DFT results

Hartree-Fock run on F5 Fr1 Mn1 Tl1 (space group Pmmm) finished: computed band gap = 11.41 eV
vdW-DF2 run on BaSr3Au4Si4 (space group C2/m) finished: volume = 27.6 Å³/atom
PET-OMat-S (machine-learned potential) run on Mo1 Pd10 V1 (space group C2/m) finished: lowest optical phonon at the zone centre (negative if imaginary) = 64.52 cm⁻¹
DFT-HSE06 run on Ag1 Al4 (space group R-3m), uniaxially strained by -3.6% along [1-100] finished: volume = 16.2 Å³/atom
DFT-PBEsol run on Fe1 Re5 (space group Cmmm), at the lattice parameters of Mn5Fe finished: shear modulus (Hill average) = 377.9 GPa, Young's modulus (Hill average) = 1012 GPa, Poisson's ratio (Hill average) = 0.339, longitudinal speed of sound in a polycrystal = 7.757 km/s, transverse speed of sound in a polycrystal = 3.825 km/s, elastic Debye temperature = 582.5 K
WC run on As1 Co1 Pd1 (space group F-43m) finished: reflectance at 589 nm = 39.71 %, refractive index at 589 nm = 2.831, extinction coefficient at 589 nm = 2.026, refractive index at 193 nm = 2.330, extinction coefficient at 193 nm = 1.644
HSE06+BSE run on calcium peroxide (space group I4/mmm), at 12 GPa finished: binding energy of the lowest direct exciton = 1.385 eV, refractive index at 589 nm with excitons = 1.916; vs measured: CaO2 (tetragonal, I4/mmm) at ambient pressure: refractive index 1.895 (at 589 nm)
BLYP run on Ag3 Mn1 (space group Pm-3m) (remark: not the ground state; without LO-TO splitting) finished: highest zone-center phonon frequency = 164 cm-1
DFT-PBEsol run on Au1 Mg3 Rh4 (space group I41/amd), at 2.5 GPa finished: density of states within about 0.4 eV of the Fermi level = 0.831 states/eV per atom
PBEsol+SOC run on MnPb4 (space group Fmmm) (remark: not the ground state) finished: net magnetic moment = 0.00 μB/atom
optB88-vdW run on Se1 Te3 Zr1 (space group Ama2) finished: computed band gap = 0.00 eV
HLE17 run on Nb1 V5 (space group P-3m1) finished: density of states within about 0.2 eV of the Fermi level = 1.941 states/eV per atom